Computed values

* Mo/Si-terminated tetragonal MoSi2(110) with one Mo atom at 4.6 Å depth replaced by B, B moves off-site on relaxation: r²SCAN+rVV10 on rescaled rev-vdW-DF2 geometries (remark: the same calculation in rev-vdW-DF2 missed its lab check on pure metals; metastable, as the impurity lies lower away from the site) energy change on replacing one molybdenum atom with boron drawn from gaseous BH3 less 3/2 H2, the removed atom going to solid molybdenum 4.75 eV